Calculated properties

When InGa$_{3}$P$_{2}$Bi$_{2}$ (No. 6) is calculated with AM05, the density of states within about 0.2 eV of the Fermi energy is 0.121 states/eV per atom.
When KLa$_{2}$FeO$_{6}$ (No. 148) is calculated with rev-vdW-DF2+U, the net spin moment is 0.30 μ_B/atom.
We ran MACE-MPA-0 (machine-learned potential) on Cd$_{4}$Zn$_{3}$S$_{6}$Se (No. 160) (under an applied pressure of 4 GPa) and found that its volume is 22.6 Å³ per atom.
When Ta2Mo3 (I4/mmm) is calculated with HSE06 (remark: without LO-TO splitting), the highest Γ-point phonon frequency is 276 cm⁻¹.